We ran MS-B86bl on Y$_{3}$Ni$_{2}$MnAl$_{3}$ (P$\bar{6}$2m) and found that its net magnetization is 0.37 μB/atom. When Ni$_{2}$Cu$_{3}$ (Immm) (biaxial ε$_{∥}$ = +1%, (100) plane) is calculated with SCAN+rVV10, the net magnetization is 0.16 μB/atom. We ran PBEsol on manganese germanium nitride (R$\bar{3}$m) (remark: not the ground state) and found that its net magnetization is 0.00 μB/atom. We ran LDA+SOC on B2 CoFe (Pm-3m) and found that its net magnetization is 2.16 μB/atom. In experiments on it, the saturation moment per atom is 2.35 μB (CuZn type, 0 K, ordered state).